V6RhGa (No. 200) | HISS | lowest ω_opt(Γ) (< 0 if imaginary): 131.7 1/cm
Hf2SnVSe8 (No. 156) | MS1 | mean density of states in a window of roughly ±0.4 eV centred on EF: 0.220 states/eV per atom | near-EF spin polarization: 57.43 % | maximum spin magnetic moment on a single atom: 1.614 μB